DFT results

With r²SCAN+rVV10, we obtain for a free-standing ZrO2 slab (parent phase: polar orthorhombic Pca21, orientation: (001), cation layers: 6) (polar axis c, 1×2 cell, with 2 × (OH⁻ added on the positive face and H⁺ added on the negative face), doped with 1 N for O and 1 F for O per 53 Å² cell, dopants in the outermost cation layer at the polarization's positive face) (remark: not checked against measurements; includes a lasting rearrangement of the host) a solution energy (taking up HF and NH3 and giving off H2O) of 0.168 eV per N.
With LDA on r²SCAN+rVV10 geometries, we obtain for a free-standing (10-10) film of 6 cation layers cut from wurtzite (P63mc) ZnO (2×1 cell, bare, doped with 2 N for O and 1 O vacancy per 34 Å² cell, dopants in the second cation layer) (remark: not checked against measurements) a solution energy (taking up NH3 and giving off H2O) of 2.590 eV per N and a change on doping in the vacuum-level step (face near the dopants minus far face) of -0.38 eV.